Sn$_{2}$Ge$_{3}$Se$_{4}$Te in No. 8
functional: hybrid DFT (HSE06)
calculated bandgap energy: 0.46 eV

AlInPSb in No. 156
functional: DFT (r2SCAN)
harmonic average of the effective mass of holes over crystal directions: 0.211 m_e

AcPtI, Br substituting for I in a sheet, 25% Br
functional: WC
calculated largest E$_{g}$ near the Fermi energy: 0.780 eV
calculated highest occupied to lowest unoccupied eigenvalue gap: 0.780 eV

ScYCSe in No. 160, (11$\bar{2}$0) facet, 3.6 Å film
functional: HISS
calculated bandgap energy: 2.15 eV

Zn$_{5}$STe$_{4}$ in No. 8, $\mathrm{Cl_{Te}}$ (site 2 of 2), 1 in 12
functional: DFT (r2SCAN)
remark: doubtful
substitutional energy: 0.84 eV

MoRbCl$_{6}$ in No. 166
functional: SevenNet-0 (machine-learned potential)
remark: doubtful: it relaxed to a cell whose proportions differ from the given one's by over 8%
mean atomic volume: 31.8 A^3/atom

melilite-type CuSr$_{2}$Si$_{2}$O$_{7}$, $\mathrm{N_{O}}$ (site 1 of 3), 7.14% N
functional: DFT (r2SCAN)
calculated highest occupied to lowest unoccupied eigenvalue gap: 0.250 eV

CePd2In8 in C2/m
functional: PET-OMat-S (machine-learned potential)
heat of formation: -0.32 eV atom⁻¹